Computed values

When ordered Sr0.5Ca0.5O2 (space group C2) is calculated with WC, the reciprocal of the direction-averaged inverse hole effective mass is 1.525 m0.